Relaxed structures from a DFT study of the reaction Pt(CH3)3(Cp)* → Pt(CH3)3* + (Cp)* on Si-terminated PtSi(011) (axes b < a < c) precovered with 3.8 CH3 per nm²

They can include metastable forms and reference structures, such as a clean host or a free molecule. Learned potentials proposed many of the starting structures, and made any amorphous part.

A slab (C6H18Pt48Si48), relaxed in rev-vdW-DF2 with the first 48 atoms held:
120
Lattice="13.2958 0 0 -5.9615 11.8844 0 0 0 27.5" pbc="T T F"
Si 6.135 1.099 6
Si 12.101 1.52 6
Si 1.321 4.07 6
Si 7.286 4.491 6
Si -3.494 7.041 6
Si 2.472 7.462 6
Si 4.988 10.012 6
Si -2.342 10.433 6
Pt 3.877 0.831 6.859
Pt 8.06 2.352 6.859
Pt -0.938 3.802 6.859
Pt 3.245 5.323 6.859
Pt 7.544 6.773 6.859
Pt -1.569 8.294 6.859
Pt 2.729 9.744 6.859
Pt 6.912 11.265 6.859
Pt 10.164 0.376 7.21
Pt 1.167 1.826 7.21
Pt 5.35 3.347 7.21
Pt 9.648 4.797 7.21
Pt 0.535 6.318 7.21
Pt 4.834 7.768 7.21
Pt -4.279 9.289 7.21
Pt 0.019 10.739 7.21
Si 7.906 0.108 8.069
Si 10.422 2.658 8.069
Si 3.091 3.079 8.069
Si 5.607 5.629 8.069
Si -1.723 6.051 8.069
Si 0.793 8.601 8.069
Si 6.758 9.022 8.069
Si -4.021 11.572 8.069
Si 4.608 0.151 9.099
Si 7.124 2.701 9.099
Si -0.206 3.122 9.099
Si 2.31 5.672 9.099
Si 8.275 6.093 9.099
Si -2.505 8.643 9.099
Si 3.461 9.065 9.099
Si 5.977 11.615 9.099
Pt 0.567 0.984 9.958
Pt 4.866 2.433 9.958
Pt 9.049 3.955 9.958
Pt 0.051 5.405 9.958
Pt 4.234 6.926 9.958
Pt 8.533 8.376 9.958
Pt -0.58 9.897 9.958
Pt 3.719 11.347 9.958
Pt 6.94 0.476 10.27
Pt 11.183 1.956 10.271
Pt 2.125 3.444 10.266
Pt 6.367 4.928 10.264
Pt -2.681 6.414 10.257
Pt 1.543 7.904 10.258
Pt 5.792 9.389 10.266
Pt -3.261 10.873 10.265
Si 2.852 1.298 11.074
Si 8.941 1.642 11.085
Si -1.963 4.269 11.115
Si 4.126 4.613 11.072
Si 6.517 7.242 11.076
Si -0.689 7.575 11.125
Si 1.681 10.211 11.094
Si 7.79 10.56 11.083
Si -0.457 1.206 12.306
Si 5.512 1.613 12.301
Si 8.031 4.165 12.285
Si 0.699 4.588 12.279
Si 3.242 7.125 12.293
Si 9.175 7.578 12.302
Si -1.586 10.103 12.288
Si 4.363 10.54 12.295
Pt 1.54 2.383 13.044
Pt 10.006 5.379 13.024
Pt 0.91 6.893 13.031
Pt -3.944 9.882 13.049
Pt 3.558 0.397 13.149
Pt 10.5 0.964 13.075
Pt 5.692 3.92 13.06
Pt 3.013 4.829 13.148
Pt 5.207 8.335 13.064
Pt 0.388 11.309 13.096
Pt 7.824 1.881 13.17
Pt -1.243 3.384 13.213
Pt 7.215 6.342 13.153
Pt -1.813 7.818 13.207
Pt 2.416 9.307 13.155
Pt 6.668 10.794 13.164
Si 1.282 0.152 14.13
Si 3.801 2.692 14.131
Si 9.773 3.136 14.127
Si 4.951 6.079 14.129
Si 7.468 8.648 14.127
Si 2.647 11.613 14.133
Si -1.009 5.666 14.161
Si 0.139 9.047 14.154
C 0.898 0.379 15.967
C 4.146 2.442 15.974
C 9.426 3.418 15.96
C 4.545 6.297 15.961
C 7.854 8.389 15.959
C 2.96 11.305 15.967
H 0.26 1.266 16.096
H 4.611 1.459 16.142
H 8.396 3.778 16.098
H 3.816 7.113 16.077
H 8.436 7.465 16.093
H 3.914 10.774 16.1
H 4.831 3.218 16.342
H 10.127 4.172 16.35
H 8.447 9.23 16.346
H 4.111 5.379 16.381
H 2.147 10.691 16.383
H -5.593 11.39 16.372
H 8.966 0.373 16.515
H 1.831 0.523 16.532
H 3.204 2.494 16.542
H 9.558 2.485 16.527
H 5.456 6.549 16.524
H 6.921 8.312 16.538
